crystal & space group & system & method & remark & result \\
\hline
MgHgZn2S4 & I-4 & - & r2SCANh & - & net magnetization 0.00 μB per atom \\
orthorhombic RuNbO₄ & Cmmm, orthorhombic & - & time-dependent r2SCAN & - & main peak position of the TDDFT energy-loss function 27.2 eV \\
Ta2NiB2 & Immm & - & r²SCAN & - & shear modulus of elasticity 203 GPa; elastic modulus (E) 493 GPa \\
trigonal Li₂Pt₂Sn & P3̄m1, trigonal & - & r2SCAN+rVV10, from the Fermi surface & - & direction-averaged plasma frequency 6.44 eV \\
Hf3CBi & Cmcm & gap: HSE06 & Meep, on r2SCAN+rVV10 & - & mask-induced best-focus difference between two pitches 5.7 nm; image contrast of the mask's dense lines 95.2 % \\
melilite-type Er₂Be₂GeO₇ & - & - & r²SCAN & 4f moments left out & net magnetization 0.00 μB per atom \\
orthorhombic Ca₂CoO₃ & Immm, orthorhombic & - & r2SCAN+rVV10 & - & volumetric mass density 4.29 g/cc; signed distance to the hull of all other phases (positive above) 62 meV per atom; E_coh 5.52 eV atom⁻¹ \\
monoclinic LuWO₄ & P2/c, monoclinic & - & r2SCAN+U & - & enthalpy of formation -2.95 eV atom⁻¹ \\
AlPSe2S2 & P1 & no spin & r2SCAN+rVV10 & - & enthalpy of formation -0.55 eV atom⁻¹ \\
MgAgAs-type ScAuSn & - & - & r2SCAN+rVV10 & - & net magnetization 0.00 μB per atom \\
LiSiB & F-43m & - & r2SCAN+rVV10 & - & atomic volume 10.3 A^3/atom \\
Tl2Cd5Se8 & I-4m2 & (101) surface & r2SCAN+rVV10 & may be polar & surface energy σ 0.56 J m-2 \\
orthorhombic Sr₂CuGa & Amm2, orthorhombic & - & r²SCAN & - & root-mean-square band velocity at E_F 4.57 10⁵ m/s; plasma frequency along the a axis 5.20 eV; b-axis plasma energy ħω_p 2.52 eV; ω_p,c 1.74 eV \\
tetragonal Ni₅Zn₂Si & I4/mmm, tetragonal & - & r²SCAN & - & atomic volume 11.0 A^3/atom \\
Ni3(AsO4)2 & Cmce & (131) surface & r2SCAN+U+rVV10 & - & IP 6.93 eV \\
tetragonal Nd₆Zn₅ & I4/mmm, tetragonal & - & r²SCAN & - & atomic volume 25.8 A^3/atom \\
tetragonal Pd₄Ge & P4̄2₁c, tetragonal & - & r²SCAN & - & bulk modulus B 162 GPa \\
orthorhombic HfTi₂Sb & Cmcm, orthorhombic & - & r²SCAN & - & largest atom-resolved magnetic moment 0.71 μB; J_s 0.00 T; absolute value of the spin polarization at E_F 0.00 %; E(lowest non-FM order) − E(FM) -29 meV per magnetic atom \\
trigonal NaSrCu & P3̄m1, trigonal & - & r²SCAN & - & volumetric mass density 2.72 g/cc; E_coh 2.28 eV atom⁻¹; D(E_F) 0.549 per eV per atom \\
CuAu-ordered GaAlAs2 & P-4m2 & (210) surface & r2SCAN+rVV10 & - & surface energy σ 1.13 J m-2 \\
monoclinic MgNiGe₂O₆ & C2/c, monoclinic & - & HSE & - & theoretical minimum direct energy gap 3.97 eV; theoretical E_g (with SOC) 3.79 eV \\
BiMoO4 & Cmcm & - & r²SCAN & - & volumetric mass density 7.54 g/cc; signed distance to the hull of all other phases (positive above) 8 meV per atom; E_coh 5.04 eV atom⁻¹; D(E_F) 0.19 per eV per atom \\
Sc4GeTe4 & Ibam & - & r2SCAN+rVV10 & - & enthalpy of formation -1.23 eV atom⁻¹ \\
pyrite-type zinc diselenide & - & - & HSE & - & net magnetization 0.00 μB per atom \\